With vdW-DF-C09, we obtain for Pt2 Sr1 Zn3 (P6/mmm) an average DOS within approximately ±0.2 eV of the Fermi level of 0.400 states/eV per atom.
With TM, we obtain for antimony(III) sulfide (R-3c) (external pressure of 1.5 GPa) an optical absorption threshold at 10 per micron of 1.817 eV, a reflectivity R(λ = 589 nm) of 42.21 %, a 589 nm refractive index of 4.498, an extinction coefficient at 589 nm of 0.952, a 193 nm refractive index of 1.444 and an extinction coefficient at 193 nm of 1.688. Measurements on Sb2S3 (amorphous) at ambient pressure find a refractive index of 2.943 (at 800 nm, ellipsometry).
Calculations on Pb6 S1 Se4 Te1 (P3m1) with SevenNet-0 (machine-learned potential) yield a volume per atom of 30.4 Å3/atom.
Calculations on Ba2 Bi1 O6 Sc1 (Fm-3m) with LDA yield a volume per atom of 14.4 Å3/atom.
Calculations on Ag4 C1 S6 Si1 (Pm) with HSE06 yield a calculated lowest direct bandgap of 1.229 eV and a median energy of optical excitations of 5.802 eV.
With PBEsol, we obtain for Co4 Fe1 Si1 (C2/m) an average distance from the Si site to its 14 nearest neighbors of 2.532 Å.
Calculations on Cr2 V1 (P2$_1$/m) (using the VMo$_2$ cell parameters) with LDA yield an average DOS within approximately ±0.2 eV of the Fermi level of 0.928 states/eV per atom.
Calculations on Co2 Ge3 Hf2 Si1 (Amm2) with r2SCAN+rVV10 yield a volume per atom of 15.2 Å3/atom.
With r2SCAN, we obtain for Ag1 C4 Cu1 N6 (Amm2) (+2% biaxial strain in (001), no Poisson relaxation) (remark: doubtful) a directionally averaged hole effective mass (harmonic mean) of 4.671 m0.
Calculations on Magnéli phase W$_{10}$O$_{29}$ (shear strain of +3.6% between the [001] and [010] directions) with HSE06 (remark: doubtful: the cell isn't fully relaxed) yield a calculated band gap of 0.00 eV.
Calculations on Ta2TiSi3C6 (P3m1) (+3% biaxial strain in the (11-20) plane) with PET-OMat-S (machine-learned potential) yield a volume per atom of 12.7 Å3/atom.
With PBEsol, we obtain for Bi2 O1 Zn4 (I4/mmm) an average DOS within approximately ±0.2 eV of the Fermi level of 0.322 states/eV per atom.
Calculations on As1 Ga3 In3 N5 (Pm) with r2SCAN yield a ΔE$_f$ of -0.18 eV/atom.
Calculations on Au2 In1 Y2 (P4/mbm) with LAK yield a calculated band gap of 0.00 eV.
With PET-OMat-S (machine-learned potential), we obtain for Al1 Fe1 Se4 Sr1 (P4/nbm) (external pressure of 1 GPa) a volume per atom of 26.5 Å3/atom.
With LAK, we obtain for Si1 V7 (I4/mmm) a ΔE$_f$ of -0.19 eV/atom.
Calculations on FeCo3Ni3 (P63/m) with MACE-MPA-0 (machine-learned potential) yield a volume per atom of 11.1 Å3/atom.
With r2SCAN, we obtain for Ag1 Ba4 Cu1 In2 O8 (I4/mmm) a ΔE$_f$ of -1.79 eV/atom.
With PBEsol, we obtain for La6Co2Pd (P-31m) a C$_{33}$ of 34.38 GPa, a C$_{44}$ of 7.47 GPa, a ν$_H$ of 0.301, a polycrystalline P-wave velocity of 2.321 km s⁻¹, an aggregate shear-wave velocity V$_S$ of 1.239 km s⁻¹ and a Debye temperature Θ$_D$ from the average sound velocity of 132.4 K.
Calculations on Al3 Ga2 P5 (R3m) with HSE06 yield a calculated lowest direct bandgap of 2.920 eV.
With r2SCAN-L, we obtain for Fe1 P1 Te4 (C2/m) (remark: doubtful: it includes the strain energy of another functional's geometry) a ΔE$_f$ of 0.06 eV/atom.
With mBEEF, we obtain for Ti3TaC3 (Cmcm) (-0.8% biaxial strain in the (010) plane) an average DOS within approximately ±0.4 eV of the Fermi level of 0.339 states/eV per atom.
With PBEsol, we obtain for As1 Ca1 Mg1 P1 Sr1 (Cmc2$_1$) (remark: without LO-TO splitting) a highest phonon wavenumber at q = 0 (without LO–TO splitting) of 339 1/cm.
Calculations on Al2 S1 Te1 (P4/mmm) (using the Hg$_2$TeS cell parameters) with r2SCAN yield an average DOS within approximately ±0.2 eV of the Fermi level of 0.358 states/eV per atom and a ⟨v$_F$⟩ of 8.667 10⁵ m/s.